| Crystal | Symmetry | Case | Method | Remark | Result |
|---|---|---|---|---|---|
| Sc$_{4}$CAs$_{2}$ | I4/mmm, no. 139 | - | r2SCAN+SOC | - | density of states N(E) averaged over approximately E$_{F}$ ± 0.2 eV 0.813 states/eV per atom |
| AlOCl | - | sheet, same cell size and shape as VOCl | r2SCAN | - | CBM depth below vacuum 2.3 eV |
| silver bismuth selenide (Ag$_{3}$BiSe$_{4}$) | Fmm2, no. 42 | - | r2SCAN | - | density of states N(E) averaged over approximately E$_{F}$ ± 0.4 eV 0.559 states/eV per atom |
| Be$_{2}$F$_{3}$I | Cm, no. 8 | +0.5% [010] uniaxial strain | HSE06+D3 | - | average volume per atom 20 Å^3/atom |
| sodium magnesium scandium iodide (NaMgScI$_{6}$) | P312, no. 149 | - | PBEsol | without LO-TO splitting | highest-frequency Γ mode without LO–TO splitting 246 cm⁻¹ |
| AlLiSe2 | Aem2, orthorhombic | - | WC | doubtful | harmonic mean of the directional hole effective masses 1.048 m₀ |
| sodium scandium indium chloride (Na$_{2}$ScInCl$_{6}$) | R3, no. 146 | - | HSE06 | - | calculated lowest direct bandgap 3.661 eV |
| aluminum indium sulfide (AlIn$_{3}$S$_{4}$) | C2/m, no. 12 | ordered Cm structure with 50% unlike-atom pairs | r2SCAN | doubtful: it includes the strain energy of another functional's geometry | formation energy from the elements -0.8 eV per atom |
| YAlCl6 | C2 | +2% biaxial strain in the (001) plane, other dimensions held | v2-sregTM | - | calculated energy gap 4.6 eV |
| NaHSe | P4mm, no. 99 | - | HSE06+D3(BJ) | doubtful | harmonic mean of the directional hole effective masses 1.141 m₀ |
| Nb$_{3}$S$_{5}$Se | P3m1, no. 156 | same cell size and shape as Re$_{3}$S$_{5}$Se | r2SCAN+D3(BJ) | - | density of states N(E) averaged over approximately E$_{F}$ ± 0.2 eV 0.875 states/eV per atom |
| titanium vanadium carbide (Ti$_{3}$VC$_{3}$) | Cmcm, no. 63 | - | HSE06 | - | average volume per atom 11 Å^3/atom |